Task: estimate the PET-OMAD-S (machine-learned potential) result for rhombohedral Cu2Pt3 (R-3m, rhombohedral).
Answer: mean atomic volume 14 Å3/atom